| compound | symmetry | case | functional | remark | result |
|---|---|---|---|---|---|
| adsorbate-free Cu(111) | - | reaction MoCl4* → MoCl3* + Cl* (further dissociation; following MoCl5 → MoCl4* + Cl*; the grafted Mo is bonded to three Cu of the surface), 0.88 nm² cell | RPBE//r²SCAN+rVV10 | not checked against measurements | reaction energy (ΔE_rxn) 0.36 eV |
| W | Im-3m | Ni on W's site | RPBE on r²SCAN geometries | not checked against measurements | heat of solution of Ni from bulk nickel 1.05 eV |
| an isolated pair of neutral H and Ge atoms | - | lowest electronic state found, classical scattering by the repulsive part of the potential, by centre-of-mass energy | scalar-relativistic Hartree-Fock | not checked against measurements | momentum-transfer cross section at 100 eV 0.851 Å²; momentum-transfer cross section at 300 eV 0.368 Å²; momentum-transfer cross section at 1000 eV 0.132 Å²; momentum-transfer cross section at 3000 eV 0.0414 Å² |
| cubic MoZn₇ | Fm3̄m, #225 | - | RPBE//rev-vdW-DF2 | not checked against measurements | harmonic formation enthalpy at 298 K -0.004 eV per atom |